Task: estimate the ωB97M-V/SMD//B3LYP-D4 with no outer waters result for the water-solvated [Cu(H2PO2)(H2O)2] complex (distorted T-shaped, singlet, ligand bound by 1 O; ligand, in any protonation state: hypophosphite).
Answer: partial charge on Cu from IAO population analysis 0.73 e, IAO fragment charge of the H2PO2 ligand -0.78 e, mean q_IAO per H₂O ligand 0.03 e and intrinsic atomic orbital (IAO) charge of the most positive hydrogen 0.441 e

Q: What does ωB97M-V/SMD//B3LYP-D4 with no outer waters give for [Cu(NH3)2(H2O)4]³⁺ dissolved in water (octahedral, triplet)?
A: The partial charge on Cu from IAO population analysis is 1.70 e, the IAO fragment charge averaged over the NH3 ligands is 0.35 e, the mean q_IAO per H₂O ligand is 0.15 e, the intrinsic atomic orbital (IAO) charge of the most positive hydrogen is 0.454 e and the Cu spin population is 1.02.